First-principles data

At the DFT (PBEsol) level, La<sub>2</sub>TiCoO<sub>6</sub> in No. 225 (remark: doubtful) shows a volume of 11.4 Å³ per atom.